DFT results

We ran r2SCAN+rVV10//rev-vdW-DF2 on CH3 adsorbed on Ru(10-15) precovered with 1.2 dmbd per nm² (1.69 nm² cell, dmbd: 2,3-dimethylbutadiene) (remark: the same calculation in rev-vdW-DF2 missed its lab check on clean surfaces; the clean surface's cell may differ in width) and found that its change in adsorption energy relative to the clean surface (positive = weaker binding) is -0.01 eV.
We ran r2SCAN+rVV10//rev-vdW-DF2 on adsorbed HI on Me-amd-precovered (2.5 nm⁻²) Rh(111) (1.57 nm² cell, Me-amd: N,N'-dimethylacetamidinate) (remark: the same calculation in rev-vdW-DF2 missed its lab check on clean surfaces; an adsorbed state may be short-lived; the slab's lower magnetic state isn't used; the clean surface's cell may differ in width) and found that its change in adsorption energy relative to the clean surface (positive = weaker binding) is -0.02 eV.
We ran optB88-vdW//rev-vdW-DF2 on N2H4/Mo(321) with 1.8 acac nm⁻² preadsorbed (1.67 nm² cell, acac: acetylacetonate) (remark: the same calculation in rev-vdW-DF2 missed its lab check on clean surfaces; the layer has a lower arrangement that the search missed; the clean surface's cell may differ in width) and found that its change in adsorption energy relative to the clean surface (positive = weaker binding) is 0.10 eV.